Calculated properties

## adsorbate-free Si(100) with buckled Si-Si dimers in a p(2×2) arrangement, surface Si atom (bonded to 3 Si, and to Ti of the adsorbate; 0.1 Å below the adsorbate-free surface's top heavy atom; one of 2 alike) beside intact adsorbed Ti(NMe2)4, surface coverage 0.85 nm⁻²
HSE06 ΔSCF on r²SCAN+rVV10 geometries results
remark: its lab check passed, but had no case like this; partly dissociated, with a bond stretched by over 18%
core-level Si 2p3/2 binding energy (from the vacuum level of the adsorbate-free surface, calibrated to one measured line): 103.72 eV
core-level Si 2p3/2 binding-energy shift (relative to the substrate's own line): -0.58 eV

## non-crystalline Si3N4 functionalized with NH2 at 4.3 groups/nm² and NH at 4.3 groups/nm², surface Si atom (bonded to 3 N, and to N of the adsorbate; 1.3 Å below the adsorbate-free surface's top heavy atom) beside intact adsorbed Hf(NMe2)4, surface coverage 0.86 nm⁻²
PBEsol ΔSCF on r²SCAN+rVV10 geometries results
remark: its lab check passed, but had no case like this; one small patch, and a learned potential made the glass; the surface is metastable, as it has a lower form; a bond of the surface opens
core-level Si 2p3/2 binding energy (from the vacuum level of the adsorbate-free surface, calibrated to one measured line): 105.86 eV
core-level Si 2p3/2 binding-energy shift (relative to the substrate's own line): 0.75 eV

## (101) face of alpha-cristobalite (SiO2) bearing 4.9 silicon-bonded CH3 groups per square nanometer, surface Si atom (bonded to 3 O, and to F of the adsorbate; 2.3 Å below the adsorbate-free surface's top heavy atom) beside reacted NF3 (split into CH3F2N (with CH3 from the slab, with no bond to the surface) and F (on Si)), surface coverage 0.61 nm⁻²
HSE06 ΔSCF on r²SCAN+rVV10 geometries results
remark: its lab check passed, but had no case like this; other products may be lower
core-level Si 2p3/2 binding energy (from the vacuum level of the adsorbate-free surface, calibrated to one measured line): 108.14 eV
core-level Si 2p3/2 binding-energy shift (relative to the substrate's own line): 0.68 eV

## clean (010) face of orthorhombic NiSi (Pnma, shortest axis b), surface Si atom (bonded to 4 Ni and Si, and to O of the adsorbate; level with the adsorbate-free surface's top heavy atom) beside intact adsorbed H2O, surface coverage 0.89 nm⁻²
RPBE ΔSCF on r²SCAN+rVV10 geometries results
remark: its lab check passed, but had no case like this; the thin slab distorts; the surface is metastable, as it has a lower form
core-level Si 2p3/2 binding energy (from the Fermi level, calibrated to one measured line): 100.11 eV
core-level Si 2p3/2 binding-energy shift (relative to the substrate's own line): 0.43 eV

## adsorbate-free CoSi2(111) cut to expose an intact Si-Co-Si sandwich layer, surface Si atom (bonded to 3 Co and 2 Si, and to F of the adsorbate; level with the adsorbate-free surface's top heavy atom; one of 2 alike) beside intact adsorbed TiF4, surface coverage 0.91 nm⁻²
r²SCAN ΔSCF on r²SCAN+rVV10 geometries results
remark: its lab check passed, but had no case like this
core-level Si 2p3/2 binding energy (from the Fermi level, calibrated to one measured line): 99.83 eV
core-level Si 2p3/2 binding-energy shift (relative to the substrate's own line): 0.44 eV
initial-state part of the Si 2p3/2 shift (relative to the substrate's own line): 0.41 eV
final-state (screening) part of the Si 2p3/2 shift (relative to the substrate's own line): 0.03 eV

## amorphous InGaZnO4 bearing 6.9 OH groups per square nanometer, Si atom (in a molecule with no bond to the surface; bonded to N and 3 C; one of 2 alike) of intact adsorbed SiMe3(NHSiMe3), surface coverage 0.86 nm⁻²
HSE06 ΔSCF on r²SCAN+rVV10 geometries results
remark: its lab check passed, but had no case like this; one small patch, and a learned potential made the glass; the surface is metastable, as it has a lower form
core-level Si 2p3/2 binding energy (from the vacuum level of the adsorbate-free surface, calibrated to one measured line): 105.50 eV